a-SiO_x with x = 1.75 (simulation cell: Si40O70), reaction Si-O + NH3 → Si-NH2 + H-O of one molecule with one Si-O bond, one scissile bond of 1.63 Å selected for a low-lying transition state, with 4 O around the target Si and 2 Si around the leaving O, whose other bond is at 137° to it; r2SCAN+rVV10 (remark: this method missed its lab check on reaction energies; the glass is a bond-switching model); ΔEr with respect to the isolated gas molecule and the empty glass host (exothermic if < 0) 0.01 eV
reduced-density amorphous InGaZnO4 (ρ = 5.24 g cm⁻³), O atom (bonded to 1 In and 2 Ga; 3.04 Å from the defect) at interstitial H (charge -1; as a hydroxyl; nearest metals Ga at 2.3 Å, Zn at 2.6 Å, Ga at 2.7 Å, Ga at 3.0 Å and In at 3.6 Å); r2SCAN meta-GGA (remark: not checked against measurements; a learned potential made the glass; metals trap two of the electrons, and in HSE06 such forms are almost never as stable as charge +1; without the cell's charged background, about 0.2 eV higher per unit of positive charge; with the core hole its sign may differ); initial-state O 1s binding energy relative to the average for oxygen in the defect-free film 0.10 eV; change in the atom's initial-state O 1s binding energy on introducing the defect 0.06 eV
reaction of HF2⁻ with Ge(OSiH3)2(SiH3)-SiH3 in water, breaking the Ge–Si bond (cluster model of native-oxide-covered SiGe), 1 M etchant, 3 more waters treated explicitly, associative channel; PBE0-D3(BJ)/SMD//B3LYP-D4 (remark: this method missed its lab check; rough, as its top isn't a saddle; ωB97M-V's barriers for Ge and SiGe are far above those from measured etch rates); free energy of activation ΔG_act (25 °C, max. rise from reactants or any prior minimum) 148.0 kJ/mol; log10 of the pseudo-first-order Eyring rate constant per bond in s⁻¹ at 25 °C and 1 mol/L etchant -13.1
amorphous Ga-Zn oxide (Ga:Zn = 1:2), Zn atom (bonded to 4 O at 1.91 to 2.18 Å), defect-free, quenched sample 1; HSE06 on r2SCAN geometries (remark: such values missed their lab check; a learned potential made the glass); ⁶⁷Zn quadrupolar coupling constant C_Q 26.0 MHz
wurtzite GaN, Ag_i center, in the energetically most favorable arrangement on its migration route; HSE06 hybrid DFT (remark: a rival form or path lies close; not checked against measurements); lowest of the three principal elastic dipole components, charge +1, Fermi level pinned to the VBM (positive = lattice dilation) 21.8 eV; intermediate principal value of the force dipole tensor (elastic dipole, positive for dilation of the crystal) in the +1 charge state, EF at the valence band top 23.4 eV; largest eigenvalue of the defect force-dipole tensor at charge +1, with the Fermi level at the valence band edge (positive when the defect expands the lattice) 27.3 eV
gas-phase dissociative electron attachment e⁻ + Si(OMe)3(StBu) → Si(OMe)2(StBu) + OCH3⁻; r2SCAN-D4//ωB97X-D3(BJ) (remark: not checked against measurements); thermodynamic energy threshold E_thr at 0 K 3.42 eV
the reaction Ru(EtCp)2* → Ru(EtCp)* + (EtCp)* on Ru(0001) precovered with 5.0 O per nm², 1.59 nm² cell; harmonic transition-state theory on r2SCAN+rVV10//rev-vdW-DF2 (remark: the same calculation in rev-vdW-DF2 missed its lab check on clean surfaces' barriers; a lower path, on which other bonds change too, may exist; the path may rise further; only an estimate, as no saddle converged; may be too fast, as any rise to the separated fragments isn't counted); lg(k_fwd/s⁻¹) at 200 °C -5.3; lg(k_fwd/s⁻¹) at 300 °C -2.1; lg(k_fwd/s⁻¹) at 400 °C 0.2
cubic RhAl (No. 221), migration of the Cl interstitial; RPBE on rescaled r2SCAN geometries (remark: not checked against measurements; the small cell strains the interstitial, raising its energy; the small cell strains the saddle, raising its energy); activation barrier for 3D migration neglecting zero-point vibrational energy 0.36 eV; energy barrier to diffusion in 3D with zero-point vibrational energy from r2SCAN 0.34 eV
amorphous In-Zn oxide (In:Zn = 1:1), O atom (bonded to 3 In and 1 Zn; 3.20 Å from the defect) at interstitial H (charge +1; as a hydroxyl; nearest metals In at 2.3 Å, Zn at 2.5 Å, In at 2.6 Å, In at 2.6 Å and In at 2.9 Å); r2SCAN meta-GGA (remark: not checked against measurements; a learned potential made the glass; without the cell's charged background, about 0.2 eV higher per unit of positive charge; with the core hole its sign may differ); initial-state O 1s binding energy relative to the average for oxygen in the defect-free film -0.26 eV; change in the atom's initial-state O 1s binding energy on introducing the defect 0.01 eV
gaseous MoMeF2⁺, cation of: difluoro(methyl)molybdenum; ωB97M-V//ωB97X-D3(BJ); ground state multiplicity M 3
amorphous Si3N4 with 4.3 NH2 and 4.3 NH per nm², reaction [C2H3O2]* + Hf(NEtMe)4 → NEtMe* + [C2H3O2]Hf(NEtMe)3 (Hf(NEtMe)4 = tetrakis(ethylmethylamido)hafnium) at a full inhibitor layer of acetic acid (bound by AcOH + NH2* → C2H3O2* + NH3; 4.3 per nm²), 1.16 nm² cell, gas at 10 Pa; transition-state theory on optB88-vdW//r2SCAN+rVV10 (remark: not checked against measurements; crowded by its periodic images; from a constrained structure, not a true saddle; its edge-sharing tetrahedra may be unusually reactive; one patch of a glass that a learned potential made; the slab has a lower form; with estimated vibrations); log10(r_net / s⁻¹) per site at 150 °C, competing reactions neglected -25.7; log10(r_net / s⁻¹) per site at 250 °C, competing reactions neglected -22.1; log10(r_net / s⁻¹) per site at 350 °C, competing reactions neglected -19.6
CH3CCHC* → CH2CCHC* + H* on Ni(111); RPBE//rev-vdW-DF2; activation energy (Ea) relative to the adsorbed reactant state 0.61 eV
hydroxylated monoclinic HfO2(-111) with terminal and bridging OH densities of 2.3 and 2.3 nm⁻² respectively, band of the skeletal bend at S bonded to C and two Hf (mixed with the skeletal bend at Hf bonded to six O and S; skeletal bend at CH2 bonded to C and S; one mode per cell) at the reacting site after the step OH* + EtSH → SEt* + H2O, 1.3 nm² supercell; DFT (PBEsol) (remark: such values missed their lab check in r2SCAN+rVV10; the product may have lower forms); harmonic vibrational frequency 361 cm⁻¹
adsorbate-free Mo(110) surface, ordered monolayer of the phosphonic acid C6H7O3P (R-PO(OH)2 → RPO3* + H2, R = phenyl); r2SCAN+rVV10 on rev-vdW-DF2 geometries (remark: not checked against measurements; a small difference, which magnifies errors); incremental reaction energy per added molecule (3.58 → 4.09 nm⁻², negative if exothermic) -3.5 eV; incremental reaction energy per added molecule (4.09 → 4.77 nm⁻², negative if exothermic) -1.7 eV
amorphous SiO2 surface bearing 4.1 OH groups per nm², reaction O-H* + Si2H6 → O-SiH3* + SiH4, 1.45 nm² surface unit cell; r2SCAN+rVV10 (remark: this method missed its lab check on barriers; a higher saddle may lie on the way; an unconfirmed saddle; one patch of a glass that a learned potential made; the slab has a lower form); activation barrier relative to the adsorbed state 1.84 eV; TS energy relative to separated reactants 1.33 eV
surface-bound SiCl on the mixed Co/Si-terminated (110) plane of CoSi2, 1.21 nm² surface supercell; rev-vdW-DF2 (remark: the surface itself rearranges; at best metastable in rev-vdW-DF2; a forced packing, past saturation); eΦ at an adsorbate coverage of 10.7 per nm² 5.24 eV; average QTAIM (Bader) charge per adsorbate at 10.7 nm⁻² 0.12 e